Calculations on Ca2 Ge1 Rh2 (Fdd2, no. 43) with DFT-r2SCAN yield a plasma frequency of 2.80 eV, an RMS Fermi velocity of 3.99 ×10⁵ m/s, a resistivity–mean free path product (ρλ) of 26.3 ×10⁻¹⁶ Ω m², a smallest intraband plasma frequency of 2.05 eV, a largest intraband plasma frequency of 3.82 eV and a resistivity × MFP along the best axis of 15.2 ×10⁻¹⁶ Ω m².